DFT results

Ag2FePd9 (P4/mmm, tetragonal), Fe_Ag× center, relative to the pure elements, supercell of 24 atoms | r²SCAN | formation enthalpy -0.29 eV